With LDA, we obtain for Hg2Mg4Te3S3 (space group P1, no. 1) (remark: doubtful: it includes the strain energy of another functional's geometry) a ΔHf of -0.9 eV per atom. With r²SCAN, we obtain for Mg2Na2AsSb (space group P4mm, no. 99) an atomic volume of 25 Å³ per atom. With PET-OMat-S (machine-learned potential), we obtain for VLi3Se4 (space group P-43m, no. 215) (remark: without LO-TO splitting) a top zone-centre optical mode of 411 cm-1. Calculations on Al2YSc2N5 (space group R3m, no. 160) (+1.5% biaxial strain in the (0001) plane) with HSE (remark: without LO-TO splitting) yield a top zone-centre optical mode of 717 cm-1. Calculations on ZnCu2GeTe4 (space group I-4, no. 82) (-1% biaxial strain in the (001) plane) with GGA-PBEsol (remark: without LO-TO splitting) yield a top zone-centre optical mode of 215 cm-1. Calculations on ordered Si0.5Sn0.5 (space group P-6m2, no. 187) (-1% biaxial strain in the (0001) plane) with PET-OMAD-S (machine-learned potential) yield an atomic volume of 26 Å³ per atom. With LDA, we obtain for RuHfI6 (space group P-31m, no. 162) (+0.75% biaxial strain in the (0001) plane) a computed electronic band gap of 1.1 eV. Calculations on HfLi2RbCsSe4 (space group P2, no. 3) with PET-MAD-S 1.6 (machine-learned potential) yield a ΔHf of -1.5 eV per atom.